Computed values

GFN1-xTB (tight binding) gives tungsten sulfide selenide [P-3m1, trigonal] (+2.4% uniaxial strain along [1-100], other dimensions held) a hole mass (harmonic mean over directions) of 0.898 m_e, an energy relative to the unstrained cell of 5.906 meV/atom and a uniaxial stress, positive in tension of 4.283 GPa. PBE+D3 predicts that SrCaSn2O6 [Fm-3m] (at 5 GPa) has a hole mass (harmonic mean over directions) of 1.022 m_e. DFT-r2SCAN gives KInH2O2 [Pm, monoclinic] a hole mass (harmonic mean over directions) of 0.061 m_e. DFT-PBEsol predicts that cubic SrHfO3 [Pm-3m] (remark: doubtful) has a hole mass (harmonic mean over directions) of 1.216 m_e. DFT-PBEsol gives Ti2Si3C5 [P3m1, trigonal] (+1.6% uniaxial strain along [1-100]) (remark: doubtful) a hole mass (harmonic mean over directions) of 0.694 m_e. DFT-PBEsol gives Rb2NaInF6 [Fm-3m, cubic] (remark: doubtful) a hole mass (harmonic mean over directions) of 3.553 m_e. DFT-PBEsol predicts that PbSrZr2O6 [Amm2, orthorhombic] has a hole mass (harmonic mean over directions) of 1.796 m_e and an energy relative to the Cmmm structure of 12.07 meV/atom. DFT (LDA) gives HfTiO4 [I41md] (at 15 GPa) a hole mass (harmonic mean over directions) of 1.874 m_e. DFT-r2SCAN gives HfZrSn2S8 [C2/m, monoclinic] (+1% uniaxial strain along [010], other dimensions held) (remark: doubtful) a hole mass (harmonic mean over directions) of 0.776 m_e. optB88-vdW predicts that GeSi11 [R3, rhombohedral] has a hole mass (harmonic mean over directions) of 0.263 m_e. PBE+SOC gives rock-salt thallium monoiodide a hole mass (harmonic mean over directions) of 0.377 m_e. DFT-r2SCAN gives sodium chromium oxide [C2/m, monoclinic] (-1.5% uniaxial strain along [001]) a hole mass (harmonic mean over directions) of 2.411 m_e and a largest spin moment on one atom of 2.814 μB. DFT (LDA) predicts that In2YAl3N6 [Cm] has a hole mass (harmonic mean over directions) of 1.323 m_e. DFT-PBE predicts that Ag2CdMnCl6 [R3] (remark: doubtful) has a hole mass (harmonic mean over directions) of 1.706 m_e. DFT-PBEsol gives cubic perovskite strontium titanium trioxide (at 6 GPa) (remark: doubtful) a hole mass (harmonic mean over directions) of 1.089 m_e. MS2 gives beryllium aluminium oxide [Pnma, orthorhombic] a hole mass (harmonic mean over directions) of 1.111 m_e. DFT-PBEsol gives Al4PAs2Sb [Pmm2, orthorhombic] a hole mass (harmonic mean over directions) of 0.345 m_e, a shear modulus (Hill average) of 37.62 GPa, a Young's modulus (Hill average) of 95.64 GPa, a Poisson's ratio (Hill average) of 0.271 and a Vickers hardness (empirical estimate) of 5.680 GPa. DFT-r2SCAN gives BaPbZr2O6 [Cmcm] a hole mass (harmonic mean over directions) of 0.786 m_e. DFT-PBEsol predicts that BaSrZr2O6 [P4/mmm, tetragonal] (remark: doubtful) has a hole mass (harmonic mean over directions) of 1.244 m_e. DFT-PBEsol gives CaLa2Se4 [I-42d] a hole mass (harmonic mean over directions) of 0.687 m_e, a shear modulus (Hill average) of 35.18 GPa, a Young's modulus (Hill average) of 89.12 GPa, an elastic constant C11 of 126.6 GPa and an elastic constant C12 of 29.33 GPa. GFN1-xTB (tight binding) predicts that W2Mo2S7Se [P3m1, trigonal] (remark: doubtful: it relaxed to a cell whose proportions differ from the given one's by over 8%) has a hole mass (harmonic mean over directions) of 0.803 m_e, a shear modulus (Hill average) of 31.19 GPa, a Young's modulus (Hill average) of 79.35 GPa, an elastic constant C11 of 174.2 GPa and an elastic constant C12 of 37.37 GPa. DFT-PBE predicts that LiSbO2 [R-3m, rhombohedral] has a hole mass (harmonic mean over directions) of 1.119 m_e, an elastic constant C11 of 143.9 GPa, an elastic constant C12 of 69.81 GPa, an elastic constant C13 of 38.97 GPa and an elastic constant C33 of 109.0 GPa. DFT-PBE gives Pb2HfSnO6 [Pmm2] a hole mass (harmonic mean over directions) of 0.606 m_e. RPBE gives HfZrGe2O8 [Pm, monoclinic] a hole mass (harmonic mean over directions) of 2.961 m_e.